First-principles data

Crystal, Symmetry, Functional, Remark, net magnetization [Bohr magnetons per atom]
monoclinic Sc2NiGe6, C2/m, BEEF-vdW, -, 0.0
orthorhombic HfSnO3, Pnma, DFT (r2SCAN), -, 0.0
BaY4Ga5, Pmma, r2SCAN+rVV10, the magnetic order is undecided, 0.1
Zn2SnSe4, I-4, r2SCAN+rVV10, -, 0.0
cubic ordered Ba0.25Sr0.75O, Pm-3m, DFT (r2SCAN), -, 0.0
Ta7Mo5Os4, P-43m, DFT (r2SCAN), -, 0.0
orthorhombic SrBe2As2, Pnma, DFT (r2SCAN), -, 0.0
orthorhombic Ta3Co2PtAu, Cmmm, DFT (r2SCAN), -, 0.0
orthorhombic Ag3SbS4, Pmn2_1, hybrid DFT (HSE06), -, 0.0
hexagonal Mo17ReS36, P-6m2, HSE06+D3, -, 0.0
orthorhombic HoErLuYO6, Ibca, DFT (r2SCAN), 4f moments left out, 0.0
CdF2·2H2O, I-4m2, r2SCAN+rVV10, -, 0.0